formula, space group, case, method, remark, result
GeScSbSe4, No. 119, uniaxially strained by +2.4% along [001], PBEsol, -, E_strain 5.087 meV/atom; uniaxial tensile stress (negative in compression) 2.696 GPa
K2CaC2O6, R-3m, -1.5% biaxial strain in the (0001) plane, PBE, -, E_strain 2.752 meV/atom; average in-plane stress (tensile positive) -1.868 GPa
Fe4Cr, No. 12, uniaxially strained by +2.4% along [001], MEAM (force field), -, E_strain 5.560 meV/atom; uniaxial tensile stress (negative in compression) 6.129 GPa
FePtNi4, P3m1, -0.5% biaxial strain in the (0001) plane, EAM (force field), -, E_strain 0.618 meV/atom; average in-plane stress (tensile positive) -1.741 GPa
cesium magnesium fluoride (CsMgF3), No. 221, "(001) in-plane biaxial strain of +2.4%, no out-of-plane cell relaxation", PBEsol, -, E_strain 6.480 meV/atom; average in-plane stress (tensile positive) 3.349 GPa
B-niobium pentoxide, No. 15, uniaxially strained by -1.5% along [100], SevenNet-0 (machine-learned potential), -, E_strain 1.604 meV/atom; uniaxial tensile stress (negative in compression) -2.672 GPa
InAgAsCl, No. 156, (0001)-plane biaxial strain: -1%, BLYP, -, E_strain 1.419 meV/atom; average in-plane stress (tensile positive) -0.649 GPa
Mo2W2Se5Te3, No. 156, sheared by +1.2% between the [11-20] and [1-100] axes, PET-OMat-S+D3(BJ) (machine-learned potential), -, E_strain 0.528 meV/atom; shear stress σs 0.671 GPa
TiZr5N6, No. 12, "uniaxially strained by +4.5% along [001], zero transverse strain", PET-OMat-S (machine-learned potential), -, E_strain 27.28 meV/atom; uniaxial tensile stress (negative in compression) 15.86 GPa
Cs2HfS3, P21/m, "-2.25% uniaxial strain along [001], other dimensions held", SevenNet-l3i5 (machine-learned potential), -, E_strain 2.206 meV/atom; uniaxial tensile stress (negative in compression) -1.050 GPa
zinc-blende GaSb, F-43m, -0.75% biaxial strain in the (110) plane, PBEsol, -, E_strain 1.545 meV/atom; average in-plane stress (tensile positive) -0.763 GPa
In7NP6, No. 44, sheared by +3.6% between the [010] and [001] axes, PET-MAD-S 1.6+D3(BJ) (machine-learned potential), -, E_strain 4.700 meV/atom; shear stress σs 1.726 GPa
ZrTi3O8, Cm, -2% biaxial strain in the (100) plane, GFN1-xTB (tight binding), -, E_strain 6.121 meV/atom; average in-plane stress (tensile positive) -4.390 GPa
Ni2MnGe2, No. 63, sheared by +3.6% between the [010] and [100] axes, PET-OMat-S (machine-learned potential), -, E_strain 2.546 meV/atom; shear stress σs 1.591 GPa
TlScS2, No. 194, (10-10)-plane biaxial strain: -2%, LDA, -, E_strain 7.242 meV/atom; average in-plane stress (tensile positive) -2.758 GPa
SiSn, P63mc, +0.5% biaxial strain in the (0001) plane, GFN1-xTB (tight binding), -, E_strain 0.485 meV/atom; average in-plane stress (tensile positive) 0.567 GPa
rhombohedral barium titanate, No. 160, (0001)-plane biaxial strain: -1.5%, PBEsol, -, E_strain 6.585 meV/atom; average in-plane stress (tensile positive) -5.357 GPa
MoSTe, No. 164, (0001)-plane biaxial strain: -0.8%, SevenNet-l3i5+D3(BJ) (machine-learned potential), -, E_strain 1.263 meV/atom; average in-plane stress (tensile positive) -1.237 GPa
rock-salt BaS, Fm-3m, +1% uniaxial strain along [110], AM05, -, E_strain 0.583 meV/atom; uniaxial tensile stress (negative in compression) 0.577 GPa
GaInPAs, No. 156, (0001)-plane biaxial strain: +2.4%, r2SCAN, -, E_strain 11.71 meV/atom; average in-plane stress (tensile positive) 3.169 GPa
AlGa2InO6, No. 8, "(001) in-plane biaxial strain of +1.5%, no out-of-plane cell relaxation", PBE, -, E_strain 5.079 meV/atom; average in-plane stress (tensile positive) 4.924 GPa
Ir3La, No. 166, "uniaxially strained by +3% along [1-100], zero transverse strain", MACE-MPA-0 (machine-learned potential), "doubtful: the cells may differ in a second way, such as a distortion that only some of them made, so their differences needn't come from the stated change", E_strain 10.28 meV/atom; uniaxial tensile stress (negative in compression) 6.759 GPa
Nb2Zr2HfC2N3, No. 44, uniaxially strained by +1.6% along [100], MACE-MPA-0 (machine-learned potential), -, E_strain 3.171 meV/atom; uniaxial tensile stress (negative in compression) 5.324 GPa
Zn2SiGeN4, No. 7, (001)-plane biaxial strain: -2%, PBEsol, -, E_strain 10.60 meV/atom; average in-plane stress (tensile positive) -7.772 GPa
ZnMg3O4, No. 221, "(001) in-plane biaxial strain of +2%, no out-of-plane cell relaxation", LDA, -, E_strain 8.956 meV/atom; average in-plane stress (tensile positive) 7.246 GPa
SnGeSi, No. 8, (001)-plane biaxial strain: -1.6%, PBE, -, E_strain 5.204 meV/atom; average in-plane stress (tensile positive) -1.955 GPa
Ta2NbSi6, C222, -1.5% biaxial strain in the (001) plane, LDA, doubtful: it includes the strain energy of another functional's geometry, E_strain -7.337 meV/atom
PbO, -, "sheet, +3% uniaxial strain in its plane, at right angles to a shortest lattice vector, other dimensions held", PET-OMat-S (machine-learned potential), -, "E_strain 3.529 meV/atom; in-plane uniaxial stress (+ tensile, − compressive) 0.860 N/m"
InB2P3, R3, +2% biaxial strain in the (11-20) plane, PBE, -, E_strain 6.930 meV/atom; average in-plane stress (tensile positive) 3.380 GPa
19H-silicon carbide, -, uniaxially strained by +4.5% along [0001], Tersoff (force field), -, E_strain 33.21 meV/atom; uniaxial tensile stress (negative in compression) 22.75 GPa
Cu2Sc, No. 139, (001)-plane biaxial strain: -0.8%, PET-MAD-S 1.6 (machine-learned potential), -, E_strain 0.834 meV/atom; average in-plane stress (tensile positive) -1.124 GPa
InAlSc6N8, No. 10, uniaxially strained by -1% along [010], PET-OMAD-S (machine-learned potential), -, E_strain 1.238 meV/atom; uniaxial tensile stress (negative in compression) -3.650 GPa